Within hybrid DFT (HSE06), Zr2Pd3NiAl2 (P3m1) is found to have an average DOS within approximately ±0.2 eV of the Fermi level of 0.508 states/eV per atom.
A (10$\bar{1}$0) slab of ZrPo (P6$_3$/mmc) (film thickness 16.3 Å) was studied in DFT (PBEsol), where its average DOS within approximately ±0.2 eV of the Fermi level equals 0.730 states/eV per atom.
Within optB86b-vdW, a (100) slab of intermetallic VCr$_2$Mn (I4/mmm) (film thickness 10.0 Å) is found to have an average DOS within approximately ±0.2 eV of the Fermi level of 0.993 states/eV per atom.
SrPdNiAl5 (Imm2) was studied in DFT (r2SCAN), where its average DOS within approximately ±0.2 eV of the Fermi level equals 0.310 states/eV per atom.